Calculations on CrWTaC (P-3m1, trigonal) (under uniaxial strain of -1.2% in the [0001] direction) with PET-MAD-S 1.6 (machine-learned potential) yield a volume of 13 Å³ per atom.